Simulation summary

tetragonal platinum(II) sulfide by LDA => energy of formation -0.54 eV per atom [experiment: formation enthalpy = -81.6 kJ/mol (cooperite)]
Cd2Hg2SeS3 (C2) by TASK => calculated smallest direct gap 1.285 eV